(001)-stacked superlattice of perovskite-structured BaTiO$_3$ and BaSnO$_3$, 1 and 1 cation planes in turn, stress-free; r2SCAN+rVV10 (remark: not checked against measurements); ΔE$_f$ w.r.t. 0.5 BaTiO$_3$ + 0.5 BaSnO$_3$ (both perovskite) -1.3 meV per formula unit